Computed values

## Li₂NiH₆ in Fm-3m
r2SCAN shifted to the HSE06 gap results
refractive index n (λ → ∞): 1.99
electronic contribution to the dielectric constant: 3.97
refractive index at 589 nm: 2.05
ν_d: 25
absorption threshold for vertical transitions at α = 1 μm⁻¹: 5.38 eV
theoretical optical absorption onset relative to E_g: 2.11 eV

## CaGaSi in P63/mmc
r2SCAN meta-GGA results
volume per atom: 21 Å³/atom